Simulation summary

r²SCAN gives NaCdAsO₄ [No. 62] a shear modulus of 33.5 GPa, a Young's modulus of 88.2 GPa, a Poisson ratio of 0.32, a density of 4.75 g/cm³, a hydrostatic bulk modulus of 80.3 GPa and a universal anisotropy index of 0.14.